Calculated properties

Task: estimate the HSE06 hybrid DFT result for a vacant aluminum site (Va_Al) in theta-aluminum oxide (No. 12) (charge -2, spin 1/2, on the Al site with 4 O at a mean 1.77 Å, about Cs symmetry, nucleus: Al with 6 O at 1.84 to 1.96 Å, part of the defect, 3.55 Å from the atom with the most spin) (remark: the isotropic part lacks core polarization).
Answer: smallest-magnitude principal value of the ²⁷Al hyperfine tensor 0.52 MHz, principal ²⁷Al hyperfine coupling of second-largest magnitude -0.79 MHz and largest-magnitude principal component of A(²⁷Al) -0.81 MHz

Q: What does HSE06 hybrid DFT give for a vacant aluminum site (Va_Al) in wurtzite aluminum nitride (charge -1, spin 1, about Cs symmetry, nucleus: Al with 4 N at 1.86 to 1.90 Å, 1.89 Å from the atom with the most spin) (remark: the isotropic part lacks core polarization)?
A: The smallest-magnitude principal value of the ²⁷Al hyperfine tensor is -11.3 MHz, the principal ²⁷Al hyperfine coupling of second-largest magnitude is -13.0 MHz and the largest-magnitude principal component of A(²⁷Al) is -13.0 MHz.